Computed values

Within r²SCAN, Au2SrYZn2 in P-3m1, #164 is found to have an elastic shear modulus of 19.4 GPa, an E of 53.0 GPa, a Poisson's ratio of 0.37, a density of 8.48 g/cm3, a bulk modulus (K) of 62.0 GPa and a universal anisotropy index A^U of 0.61. Within r²SCAN, Mg2SSn in R-3m, #166 is found to have an elastic shear modulus of 39.0 GPa, an E of 96.4 GPa, a Poisson's ratio of 0.24, a density of 3.94 g/cm3, a bulk modulus (K) of 60.4 GPa and a universal anisotropy index A^U of 0.29. Within r2SCAN+rVV10, BeTe2Zn in I-42d, #122 is found to have an elastic shear modulus of 32.9 GPa, an E of 82.7 GPa, a Poisson's ratio of 0.26, a density of 5.46 g/cm3, a bulk modulus (K) of 56.5 GPa and a universal anisotropy index A^U of 0.50. BaFe2In9 in P6/mmm, #191 was studied in r²SCAN, where its elastic shear modulus equals 26.7 GPa, its E equals 67.7 GPa, its Poisson's ratio equals 0.27, its density equals 7.25 g/cm3, its bulk modulus (K) equals 47.8 GPa and its universal anisotropy index A^U equals 0.28. Gd3La13O24 in C2, #5 was studied in r²SCAN, where its elastic shear modulus equals 44.7 GPa, its E equals 119 GPa, its Poisson's ratio equals 0.34, its density equals 6.18 g/cm3, its bulk modulus (K) equals 122 GPa and its universal anisotropy index A^U equals 0.17. Sc2HfCu3 in Cmmm was studied in r²SCAN, where its elastic shear modulus equals 44.1 GPa, its E equals 116 GPa, its Poisson's ratio equals 0.32, its density equals 7.52 g/cm3, its bulk modulus (K) equals 108 GPa and its universal anisotropy index A^U equals 0.37. HoS3Sc in Pnma, #62 was studied in r²SCAN, where its elastic shear modulus equals 39.3 GPa, its E equals 102 GPa, its Poisson's ratio equals 0.29, its density equals 4.82 g/cm3, its bulk modulus (K) equals 79.3 GPa and its universal anisotropy index A^U equals 0.65. C15H19NO in P-1, #2 was studied in r2SCAN+rVV10, where its elastic shear modulus equals 4.8 GPa, its E equals 12.7 GPa, its Poisson's ratio equals 0.31, its density equals 1.25 g/cm3, its bulk modulus (K) equals 10.9 GPa and its universal anisotropy index A^U equals 1.5.